Computed values

We ran r2SCAN meta-GGA on CaZnPH [R-3m] and found that its cell volume per atom is 16.6 Å3/atom.